Formula; Symmetry; System; Theory; Remark; Result
La2Fe3Sn5; P-1; -; DFT-r2SCAN; -; "maximum magnetic moment on an individual atom 2.81 μ_B; volume magnetization μ_0M 0.39 T; absolute value of the spin polarization at E_F 20 %"
Zr2TiMo4Se14; P312; start: HSE06; G₀W₀@HSE06; -; "min. E_g^dir (G0W0, HSE06 start) 0.74 eV; smallest vertical gap relative to the band gap E_g, both from HSE06-based G₀W₀ 0.03 eV"
trigonal BiSnCdAgSr₂(0001) slab; P3m1; -; DFT-r2SCAN; -; surface formation energy 0.6 J/m^2
monoclinic La₃SrSbSe₄; C2/c; -; DFT-r2SCAN; -; ΔH_f -2.1 eV atom⁻¹
monoclinic TaSnLaO₆; P2₁/c; -; r2SCAN+rVV10; -; "density 7.50 g/cm^3; energy relative to competing phases 9 meV/atom; E_coh per atom 6.70 eV atom⁻¹"
monoclinic MnLiF₄; C2/m; -; r2SCAN+U; the magnetic order is undecided; "maximum magnetic moment on an individual atom 3.27 μ_B; volume magnetization μ_0M 0.72 T; energy by which FM order is favored over the best competing order 0.0 meV per magnetic atom"
triclinic RuZrCu₂O₆; P1; -; DFT-r2SCAN; -; "maximum magnetic moment on an individual atom 0.99 μ_B; volume magnetization μ_0M 0.00 T"
rhombohedral U₇N₁₂; R-3; -; DFT-r2SCAN; -; magnetization M 0.3 μB/atom
VB4; Pnnm; -; DFT-r2SCAN; -; "modulus of elasticity in shear 244.3 GPa; elastic modulus (E) 542 GPa"
monoclinic Zn₄HgSe₅(301) slab; C2; -; r2SCAN+rVV10; -; surface formation energy 0.5 J/m^2
monoclinic IrNiSr₂O₆; C2/m; -; r2SCAN+U; -; ΔH_f -2.0 eV atom⁻¹
tetragonal Co₄LaCa₃N₄; P-42m; -; DFT-r2SCAN; -; "maximum magnetic moment on an individual atom 1.35 μ_B; volume magnetization μ_0M 0.00 T; absolute value of the spin polarization at E_F 0.00 %; energy by which FM order is favored over the best competing order -125 meV per magnetic atom"
orthorhombic FeWB(013) slab; Pnma; -; DFT-r2SCAN; -; work function φ 4.7 eV
trigonal Y₃B; P-31m; -; DFT-r2SCAN; the magnetic order is undecided; "maximum magnetic moment on an individual atom 0.35 μ_B; volume magnetization μ_0M 0.00 T; absolute value of the spin polarization at E_F 0.00 %; energy by which FM order is favored over the best competing order -5 meV per magnetic atom"
rhombohedral Ta₃TiMnLi₄S₉; R3m; -; r2SCAN+rVV10; -; "density 5.58 g/cm^3; energy relative to competing phases 31 meV/atom; E_coh per atom 5.19 eV atom⁻¹; total density of states (TDOS) at E_F 0.12 per eV per atom"
triclinic NbMnBaO₅; P-1; -; r2SCAN+U; -; ΔH_f -2.9 eV atom⁻¹
orthorhombic GaFeMn₂(100) slab; Imm2; -; DFT-r2SCAN; -; surface formation energy 1.7 J/m^2
cubic NiLaSb; F-43m; -; DFT-r2SCAN; -; magnetization M 0.0 μB/atom
orthorhombic MoRa₂O₄; Pnma; -; DFT-r2SCAN; -; V/N 19 Å^3/atom
tetragonal Ru₂ScGe₂; I4/mmm; -; DFT-r2SCAN; -; magnetization M 0.0 μB/atom
orthorhombic Pd₃B₂; Pnnm; -; DFT-r2SCAN; -; theoretical energy gap 0.0 eV
hexagonal TiGeSb₂S₆(0001) slab; P6₃22; -; r2SCAN+rVV10; -; surface formation energy 0.2 J/m^2
orthorhombic TaSiN₃; Pmn2₁; -; DFT-r2SCAN; -; V/N 12 Å^3/atom
monoclinic GaSrO; P2₁/m; -; DFT-r2SCAN; -; "density 5.44 g/cm^3; E_coh per atom 4.39 eV atom⁻¹; total density of states (TDOS) at E_F 0.15 per eV per atom"